Computed values

N-substituted o-HfO2 (Pca2₁, polar) with N on 3.12% of anion sites and compensating vacancies on 1.56% of O sites ((001) film at 0% biaxial strain, Hf32O61N2 cell) was studied in DFT (LDA) (remark: not checked against measurements), where its theoretical VBM–CBM gap (counting any defect levels) equals 3.39 eV. Within HSE06 on r2SCAN+rVV10 geometries, Y/Mo-codoped Hf0.5Zr0.5O2 in the antipolar Pbca phase, 12.5 cation% Y and 6.25 cation% Mo (stress-free, one quasi-random Hf13Zr13Y4Mo2O64 cell) (remark: not checked against measurements) is found to have a theoretical VBM–CBM gap (counting any defect levels) of 3.08 eV. layered hexagonal (held flat) GaN with Zn on 16.7% of the cation sites and Hf on 16.7% of the cation sites (clamped to the wurtzite phase's (0001) plane at -2% biaxial strain, one quasi-random Ga32Zn8Hf8N48 cell) was studied in r2SCAN+rVV10 (remark: the same calculation in HSE06 missed its lab check), where its theoretical VBM–CBM gap (counting any defect levels) equals 1.76 eV. La/Sc co-doped BaTiO3 perovskite (4 La replacing Ba and 4 Sc replacing Ti per 8 f.u.) (one quasi-random cell, stress-free, space group Cc) was studied in HSE06 on r2SCAN+rVV10 geometries (remark: not checked against measurements), where its theoretical VBM–CBM gap equals 4.20 eV. Within HSE06 on r2SCAN+rVV10 geometries, lanthanum-doped HfO2 in the polar Pca2_1 phase, La on 6.25% of cation sites with compensating V_O on 1.56% of O sites ((001) film at -2% biaxial strain, one quasi-random Hf30La2O63 cell, uniform polarization reversal through the tetragonal structure) (remark: the tetragonal structure is distorted) is found to have a theoretical VBM–CBM gap (at the transition state) of 5.76 eV. Within HSE06 on r2SCAN+rVV10 geometries, rock salt-type GaN:Fe (8.33% of cations) (stress-free, one quasi-random Ga44Fe4N48 cell) (remark: this method missed its lab check; an electronic state is unsure) is found to have a theoretical VBM–CBM gap (counting any defect levels) of 1.84 eV. Within HSE06 on r2SCAN+rVV10 geometries, non-polar orthorhombic (Pbcn) HfO2 with Y on 6.25% of the cation sites and compensating vacancies on 1.56% of the O sites (clamped to the polar phase's (001) plane at -3% biaxial strain, in its own lowest orientation, one quasi-random Hf30Y2O63 cell) (remark: not checked against measurements) is found to have a theoretical VBM–CBM gap (counting any defect levels) of 4.88 eV. a rutile cell of 16 TiO2 formula units with substitution of 1 Sc for Ti and 1 Cl for O (lowest arrangement found, stress-free, space group Cm) was studied in DD-PBE0 on r2SCAN+rVV10 geometries (remark: not checked against measurements; the rutile cell can't hold a distortion that may lower it), where its theoretical VBM–CBM gap equals 3.22 eV. Within DFT (r2SCAN), Sc-substituted Pbca HfO2 (antipolar orthorhombic), Sc/(all cations) = 12.5%, compensating O vacancy site fraction = 3.12% (clamped to the polar phase's (111) plane at +2% biaxial strain, in its own lowest orientation, one quasi-random Hf28Sc4O62 cell) (remark: not checked against measurements) is found to have a theoretical VBM–CBM gap (counting any defect levels) of 4.34 eV. Within DFT (LDA), rutile TiO2 with 3 B for Ti and 1 interstitial B in 16 formula units (lowest arrangement found, stress-free, space group P1) (remark: not checked against measurements; the rutile cell can't hold a distortion that may lower it) is found to have a theoretical VBM–CBM gap of 2.00 eV. Mg-doped wurtzite ZnS with Mg on 16.7% of cation sites (stress-free, one quasi-random Zn40Mg8S48 cell) was studied in hybrid DFT (HSE06) (remark: this method missed its lab check), where its theoretical VBM–CBM gap (counting any defect levels) equals 3.52 eV. Within HSE06 on r2SCAN+rVV10 geometries, zb-Al0.75Sc0.25N:Ca,Zr with Ca on 8.33% and Zr on 8.33% of cation sites (stress-free, one quasi-random Al28Sc12Zr4Ca4N48 cell) (remark: this method missed its lab check) is found to have a theoretical VBM–CBM gap (counting any defect levels) of 3.01 eV.